With BEEF-vdW, we obtain for Ta4WSe10 [No. 160] (remark: doubtful: it includes the strain energy of another functional's geometry) an E_f of -0.7 eV/atom.